Computed values

| Formula | Space group | System | Functional | Result | lab value |
|---|---|---|---|---|---|
| palmierite-type Ba3Nb2O8 | No. 166 | - | r2SCAN | density ρ 5.32 g/cm^3; E_compound − E_competing phases 24 meV/atom; cohesive energy per atom 6.37 eV/atom | - |
| B1 N5 Sr2 | No. 10 | - | r2SCAN | total magnetic moment per atom 0.00 μB/atom | - |
| Cl1 H1 O1 Pb1 | No. 186 | - | r2SCAN+rVV10 | density ρ 5.85 g/cm^3; E_compound − E_competing phases 48 meV/atom; cohesive energy per atom 3.68 eV/atom | Cl1 H1 O1 Pb1 (laurionite, Pnma): density 6.24 g/cm³ (artificial crystals) |
| Be1 Fe2 Ge2 | No. 62 | - | r2SCAN | total magnetic moment per atom 0.00 μB/atom | - |
| As1 Au1 K1 Rb1 | No. 57 | - | r2SCAN+rVV10 | total magnetic moment per atom 0.00 μB/atom | - |
| As2 Ba1 Cd1 Li2 | No. 26 | - | r2SCAN | V/N 23.4 Å³ per atom | - |
| H1 I3 Mo3 S1 | No. 12 | - | HSE06 | calculated direct gap Eg^dir 2.22 eV | - |
| Cs1 Mn1 Te2 | No. 119 | - | r2SCAN | largest local moment 4.18 Bohr magnetons; saturation magnetization 0.31 T; abs((N_↑ − N_↓)/(N_↑ + N_↓)) at EF 100 %; E(lowest non-FM order) − E(FM) 25 meV per magnetic atom | - |
| CsLi5S3 | P4/nmm | - | r2SCAN | formation enthalpy -1.45 eV/atom | - |
| N1 O1 Ta1 | No. 29 | - | r2SCAN | formation enthalpy -2.12 eV/atom | - |
| Au1 Cl1 | No. 63 | - | r2SCAN+D4 | density ρ 7.94 g/cm^3; E_compound − E_competing phases 64 meV/atom | Au1 Cl1 (I41/amd): density 7.57 g/cm³ |
| Se8 Tl1 Y5 | No. 82 | - | r2SCAN+rVV10 | calculated direct gap Eg^dir 1.79 eV | - |
| distorted perovskite SrHfS3 | - | - | r2SCAN | first-step mass loss due to S release 8.8 % | - |
| Li3Al2H8(BH4) | C2 | - | r2SCAN | density ρ 0.81 g/cm^3; E_compound − E_competing phases 43 meV/atom; cohesive energy per atom 2.80 eV/atom | - |
| Ga15 O23 Rb1 | No. 166 | non-spin-polarized | r2SCAN | V/N 10.6 Å³ per atom | - |
| Ba4 Hf1 O12 Ti3 | No. 166 | - | r2SCANh | formation enthalpy -3.47 eV/atom | - |